{"formula": "MFM capacitor at V = 0 (film: Pca21 Hf₀.₅Zr₀.₅O₂ (001), both electrodes: Mo (110))", "case": "8 cation planes thick, ordered alloy, bcc Mo strained to fit the film, abrupt single-domain model, polarization counted from cubic fluorite, with Nb in place of all the outermost cations and 1/2 O added for each outermost cation at its top interface", "xc": "RPBE on r2SCAN+rVV10 geometries", "remark": "not checked against measurements; such voltages were far off in lab checks, mostly with the wrong sign", "V_bi at D = 0 (top electron barrier minus bottom) [V]": 0.38}
{"formula": "interfacial diffusion of Si at the Mo(110)/TiN(111) coincidence interface with Ti-terminated TiN", "case": "commensurate 14:13 interface supercell, rotated 0.8°, TiN strained 0.2%/-2.7%", "xc": "RPBE", "remark": "the same calculation in r2SCAN missed its lab check; an idealized interface", "energy of the segregated solute minus that at its most stable site in bulk Mo [eV]": -0.42}